Q: What does r2SCAN meta-GGA give for the (103) surface of WSi2 (tungsten silicide) [No. 139] (silicon atom 0.09 Å under the top atom of a C11b-type slab, 16.2 Å thick, cut across an interlayer gap of 2.00 Å, tungsten and silicon terminating both faces, geometry optimized in a (1×1) cell)?
A: The out-of-plane displacement Δz from the bulk site (positive outward) is -0.05 Å, the in-plane displacement from the bulk position is 0.10 Å, the Bader charge is -0.05 e and the minimum Si-W distance is 2.531 Å.

Q: What does DFT (PBEsol) give for the A step (close-packed, with a square microfacet) on the (111) surface of CoSi2 (cobalt disilicide) (CaF2-type, unreconstructed vicinal (113), 5.4 Å wide terraces terminated by a complete Si-Co-Si trilayer, monolayer-high step, lowest-energy edge (PBEsol, midpoint of the chemical potential range), 1 extra Si per period beyond the bulk and terrace composition, least coordinated atom Si (CN = 5), at the Si site with CN = 7 within 2.76 Å)?
A: The outward relaxation perpendicular to the vicinal surface relative to the bulk-terminated position is -0.07 Å and the mean bond strain with respect to the bulk crystal is -2.1 %.